DFT results

With hybrid DFT (HSE06), we obtain for a Zr atom occupying a Hf lattice site neighboring a Ta atom occupying a Hf lattice site in monoclinic hafnium oxide (defect charge 0, electron spin 1/2, point symmetry ~C1) a total spin population on the Hf atoms of 0.05 electrons, a total spin population on the O atoms of 0.25 electrons, a total spin population on the Ta atoms of 0.68 electrons and a total spin population on the Zr atoms of 0.02 electrons.